{"formula": "monoclinic HfO2", "sg": "P21/c", "case": "vacancy of Hf, net spin 1 μB at charge -1 and 0 μB at charge -2, in a metastable form at charge -1", "xc": "HSE06", "remark": "one charge is never the lowest (negative U); such values missed their lab check", "lattice relaxation energy in charge state -1, starting from the relaxed structure of charge state -2 [eV]": 1.54, "electron–phonon coupling strength (Huang–Rhys factor) in charge state -1, from the geometry of charge state -2": 56, "energy of the effective phonon mode at charge -1, 1D configuration coordinate for the -1/-2 transition [meV]": 24, "lattice relaxation energy in charge state -2, starting from the relaxed structure of charge state -1 [eV]": 1.60, "electron–phonon coupling strength (Huang–Rhys factor) in charge state -2, from the geometry of charge state -1": 52, "energy of the effective phonon mode at charge -2, 1D configuration coordinate for the -1/-2 transition [meV]": 27}